First-principles data

Crystal; Case; Functional; Remark; Result
surface reaction AlH2Cl* → AlH2* + Cl* on the Al-terminated γ-TiAl(110) surface; -; optB88-vdW//rev-vdW-DF2; "this method puts whole depositions too far uphill; a bond is so stretched that an adsorbate may be little more than its pieces"; reaction energy with each species adsorbed separately 0.45 eV
dissociation of adsorbed CH3NH into adsorbed CH2NH and H on Ru(10-11); -; optB88-vdW//rev-vdW-DF2; not checked against measurements; reaction energy with each species adsorbed separately -0.36 eV
reaction Rh(acac)(cod)* → Rh(cod)* + acac* on Rh(211); acac: acetylacetonate, cod: 1,5-cyclooctadiene; optB88-vdW//rev-vdW-DF2; this method puts whole depositions too far uphill; reaction energy with each species adsorbed separately -1.24 eV
Si(100)-(2×1) with two H per dimer, one on each dimer atom; reaction Si-H* + PH2(tBu) → Si-PH(tBu)* + H2 (PH2(tBu) = (tert-butyl)phosphine), 1.18 nm² cell; r²SCAN+rVV10; "not checked against measurements; the gaseous product is hardly bound there"; ΔE_rxn (separated reactants → adsorbed products) -0.04 eV
dissociation of adsorbed CHCHCHCHCCHC into adsorbed CCHCHCHCCHC and H on Ni(111); -; r²SCAN+rVV10//rev-vdW-DF2; not checked against measurements; reaction energy with each species adsorbed separately -0.09 eV
H-covered (0001) surface of GaN; reaction H(g) + H* → H2(g) (abstraction by a radical) at a surface Ga atom, H on three top atoms in four, 1.05 nm² cell; rev-vdW-DF2//r²SCAN+rVV10; not checked against measurements; "E(separated products) − E(separated reactants) -1.27 eV; E(adsorbed products) − E(separated reactants), before desorption -1.43 eV; desorption energy of the volatile product 0.17 eV"
AlN(0001) slab in which three of every four top aluminum atoms carry NH2 and the fourth carries NH3; reaction NH2* + EtOH → OEt* + NH3 (EtOH = ethanol), 1.00 nm² cell; ωB97M-V//r²SCAN+rVV10; "not checked against measurements; the polar slab has an unscreened field"; E(separated products) − E(separated reactants) -0.64 eV
amorphous Al2SiO5; reaction Si-O + NH3 → Si-NH2 + H-O of one molecule with one Si-O bond, at one 1.57 Å bond picked for a low transition state, with the attacked Si bonded to 4 O, and the leaving O to 1 Si and 1 Al at an angle of 147° to the bond; rev-vdW-DF2 on r²SCAN+rVV10 geometries; "the same calculation in r2SCAN+rVV10 missed its lab check on reaction energies; a learned potential made the glass; other bonds change too; the search is unsure in glasses with a metal; the attacked bond doesn't fully break"; reaction energy ΔE referenced to the isolated molecule and the bare glass, negative if favorable 0.08 eV
reaction H2* + O* → OH* + H* on Si-terminated hexagonal MoSi2(10-11); -; optB88-vdW//rev-vdW-DF2; not checked against measurements; reaction energy with each species adsorbed separately -0.47 eV
amorphous SiO2 slab bearing 4.1 surface Si-CH3 groups per nm²; reaction HfCl4 → HfCl3* + Cl*, 1.45 nm² cell; optB88-vdW//r²SCAN+rVV10; "not checked against measurements; may include the release of crowding strain; one patch of a glass that a learned potential made; the slab may have a lower form"; ΔE_rxn (separated reactants → adsorbed products) -1.55 eV
the reaction CH3N(CH)CH3* → N(CH3)2* + CH* on Al-terminated Al3Ti(110); -; optB88-vdW//rev-vdW-DF2; not checked against measurements; reaction energy with each species adsorbed separately -0.89 eV
Ta2O5 (amorphous); reaction Ta-O + H2 → Ta-H + H-O of one molecule with one Ta-O bond, at one 1.92 Å bond picked for a low transition state, with the attacked Ta bonded to 5 O, and the leaving O to 2 Ta at an angle of 132° to the bond; rev-vdW-DF2 on r²SCAN+rVV10 geometries; "the same calculation in r2SCAN+rVV10 missed its lab check on reaction energies; a learned potential made the glass; the search is unsure in glasses with a metal; reducing the cations instead may be far more favourable; the attacked bond doesn't fully break"; reaction energy ΔE referenced to the isolated molecule and the bare glass, negative if favorable 0.65 eV